Calculated properties

Task: estimate the r²SCAN result for a neutral Ca vacancy defect in tetragonal CaFe2SiP (I4mm) (25-atom cell) (remark: doubtful: the cells may be in different spin or electronic states, so their differences needn't come from the stated change).
Answer: density of states within about 0.4 eV of the Fermi level 0.575 states/eV per atom and net spin moment of the cell 9.043 μB

Q: What does GGA-PBEsol give for the (110) surface plane of monoclinic Ag2Cr2SnS6 (C2/m) (10.3 Å film) (remark: doubtful: the gap is so narrow that the bands may be crossed or inverted)?
A: The theoretical band gap is 0.11 eV.

Task: estimate the HSE06 result for the (11-20) surface plane of hexagonal VW2CN2 (P-6m2) (5.7 Å film).
Answer: work function 4.77 eV

Task: estimate the r²SCAN result for a Sc atom occupying a Ta lattice site (next to 7 Mo and 1 W) in orthorhombic Ta6WMo5 (Immm) (16.7% Sc).
Answer: density of states within about 0.4 eV of the Fermi level 0.956 states/eV per atom

Q: What does HSEsol give for orthorhombic trinickel boride (Cmcm)?
A: The density of states within about 0.4 eV of the Fermi level is 0.378 states/eV per atom.

Q: What does GGA-PBEsol give for a Nb atom occupying a W lattice site (site 2 of 2) in triclinic HfW3C4 (P-1) (1 in 12) (remark: doubtful: the cells may differ in a second way, such as a distortion that only some of them made, so their differences needn't come from the stated change)?
A: The density of states within about 0.4 eV of the Fermi level is 0.317 states/eV per atom.

Task: estimate the r2SCAN+SOC result for the (100) surface plane of tetragonal Zr2TaGe2 (P4/mbm) (10.4 Å film).
Answer: work function 3.79 eV

Q: What does r²SCAN give for tetragonal Zr2TaSi2 (P4/mbm)?
A: The bulk modulus is 165 GPa.

Q: What does r²SCAN give for a Fe atom occupying a Ni lattice site in orthorhombic MgNiSn2 (Cmmm) (1 in 9)?
A: The density of states within about 0.4 eV of the Fermi level is 0.354 states/eV per atom, the spin polarisation near the Fermi level is -3.88 %, the net spin moment of the cell is 2.281 μB and the largest spin moment on one atom is 2.365 μB.

Q: What does r²SCAN give for the (001) surface plane of cubic PtBiSe (P213) (9.7 Å film)?
A: The surface energy is 0.48 J/m².

Q: What does GGA-PBEsol give for Ta substituting for Ti in B11 TiAg (P4/nmm) (1 in 16)?
A: The substitution energy is 0.48 eV.

Task: estimate the GGA-PBEsol result for the (001) surface of TiPdP (Pnma) (10.9 Å film).
Answer: mean distance to the nearest neighbour 2.434 Å, distance between the film's outermost nuclei 9.436 Å and shortest distance between two atoms 2.351 Å

Q: What does GGA-PBEsol give for orthorhombic Zr3HfTi2GeSi2 (Amm2)?
A: The formation energy is -0.80 eV per atom.

Task: estimate the r²SCAN result for a neutral Ag vacancy defect (site 1 of 3) in tetragonal Ba2Ag4BiAs3 (P-4m2) (30-atom cell, from the pure elements).
Answer: formation energy 0.72 eV

Q: What does r²SCAN give for Ti2Ge (I4/mcm)?
A: The volume is 16.2 Å³ per atom.

Task: estimate the GGA-PBEsol result for IrPtSi4 (Fddd).
Answer: density of states within about 0.4 eV of the Fermi level 0.213 states/eV per atom